alpha-cristobalite SiO2 (101) surface, single silanol coverage 4.9 /nm², reaction O-SiH3* + H2O2 → O-SiH2(OOH)* + H2 (co-reactant's ligand exchange; following O-H* + SiH3(NiPr2) → O-SiH3* + HNiPr2; the grafted Si is bonded to one O of the surface), periodic surface cell, 1.63 nm² / r2SCAN+rVV10 / Bader charge of the reacting Si atom at the transition state 2.99 e / Bader charge of the reacting O atom at the transition state -0.51 e
amorphous multicomponent oxide with In, Ga and Zn cations in a mole ratio of 1:3:2, Zn atom (bonded to 4 O at 1.95 to 2.08 Å), undefected host, quenched structure no. 3 / HSE06 on r2SCAN geometries (remark: such values missed their lab check; a learned potential made the glass) / quadrupole coupling C_Q of ⁶⁷Zn 8.8 MHz
bulk Ru (space group P63/mmc), etch reaction Ru(s) + 2 HCl(g) + CO(g) → RuCl2(CO)(g) + H2(g) / r2SCAN+rVV10 (remark: another spin state is close in energy) / overall reaction energy per atom removed 1.20 eV
S-doped wurtzite Zn0.67Mg0.33O (2.08% anion substitution), zero external stress, random alloy modelled by one Zn32Mg16O47S SQS / GGA-PBEsol (remark: the same calculation in r2SCAN+rVV10 missed its lab check) / optical permittivity perpendicular to c 4.15 / optical permittivity along c 4.25
H2O2 + Ga(OH)2(NH2)(H2O) → Ga(OH)2(ONH2)(H2O) + H2O (in water), undissociated species, c = 1 mol/L, pure H2O as implicit solvent only / DLPNO-CCSD(T)/CBS//B3LYP-D4 plus ωB97M-V/SMD solvation (remark: checked against only a few measurements) / Gibbs energy of reaction at 25 °C -76.9 kJ/mol
neutral He atom interacting with a neutral Sr atom in vacuum, lowest state found, referenced to the free atoms / scalar-relativistic CCSD(T) (remark: not checked against measurements) / interaction energy (0.3 Å apart) 684.3 eV / interaction energy (0.35 Å apart) 496.5 eV / interaction energy (0.4 Å apart) 369.3 eV / interaction energy (0.45 Å apart) 277.7 eV / interaction energy (0.5 Å apart) 210.6 eV / interaction energy (0.6 Å apart) 125.2 eV
ZrN (space group Fm-3m), randomly placed Si atoms on Zr sites, 2.9 per 100 lattice sites, or 6% of the Zr sites / GGA-PBEsol / density 7.24 g/cm³ / volume change from the perfect crystal with as many sites (uncertain by 0.5 points or more) -1.3 %
gaseous Ru(Me-amd)2(CO)⁺, doublet, cation of: carbonylbis(N,N'-dimethylacetamidinato)ruthenium / ωB97X-D3(BJ) / shortest Ru-N distance (center to ligand) 2.026 Å / longest Ru-N distance (center to ligand) 2.047 Å / Ru-C distance (center to ligand) 1.824 Å / smallest C-Ru-N angle 89 degrees / largest C-Ru-N angle 103 degrees / smallest N-Ru-N angle 64 degrees